Calculated properties

Within r²SCAN, Co2PS3 (P21, #4) is found to have a field gradient Vzz (P) of 9.66 ×10²¹ V/m² and a field gradient's asymmetry (P) of 0.08.